DFT results

Within ωB97X-D3(BJ), gaseous VI4⁻ (triplet, anion of: vanadium tetraiodide) is found to have a Hirshfeld partial charge on vanadium of 0.08 e, a q_Hirshfeld per I atom of -0.27 e, a Hirshfeld spin population on the V atom of 1.90 and a Hirshfeld atomic spin population of each I of 0.03.
gaseous V(OiPr)2⁻ (triplet, anion of: diisopropoxovanadium) was studied in ωB97X-D3(BJ), where its Hirshfeld partial charge on vanadium equals -0.18 e, its Hirshfeld charge on each isopropoxo ligand equals -0.41 e, its Hirshfeld spin population on the V atom equals 2.09 and its Hirshfeld spin population on each isopropoxo ligand equals -0.04.
Within ωB97X-D3(BJ), gaseous V(NMe2)2⁻ (quintet, anion of: bis(dimethylamido)vanadium) (remark: a ground state's spin is unsure) is found to have a Hirshfeld partial charge on vanadium of -0.09 e, a q_Hirshfeld per NMe2 ligand of -0.46 e, a Hirshfeld spin population on the V atom of 3.73 and a net Hirshfeld spin per N(CH3)2 fragment of 0.14.
Within ωB97X-D3(BJ), gaseous VCl4⁺ (singlet, cation of: vanadium tetrachloride) is found to have a Hirshfeld partial charge on vanadium of 0.45 e and a q_Hirshfeld per Cl atom of 0.14 e.
gaseous V(O)Me3 (name: trimethyloxovanadium) was studied in ωB97X-D3(BJ), where its Hirshfeld partial charge on vanadium equals 0.52 e, its Hirshfeld partial charge on oxygen equals -0.30 e and its Hirshfeld charge q(CH3) of each methyl ligand equals -0.07 e.
Within ωB97X-D3(BJ), gaseous VO2Cl (name: chlorodioxovanadium) is found to have a Hirshfeld partial charge on vanadium of 0.75 e, a q_Hirshfeld per O atom of -0.29 e and a Hirshfeld partial charge on chlorine of -0.17 e.
Within ωB97X-D3(BJ), gaseous VCl3I⁻ (triplet, anion of: trichloroiodovanadium) is found to have a Hirshfeld partial charge on vanadium of 0.19 e, a q_Hirshfeld per Cl atom of -0.29 e, a Hirshfeld partial charge on iodine of -0.31 e, a Hirshfeld spin population on the V atom of 1.83, a Hirshfeld atomic spin population of each Cl of 0.04 and a Hirshfeld spin population on the I atom of 0.03.
Within ωB97X-D3(BJ), gaseous VBr4⁺ (singlet, cation of: vanadium tetrabromide) is found to have a Hirshfeld partial charge on vanadium of 0.30 e and a q_Hirshfeld per Br atom of 0.17 e.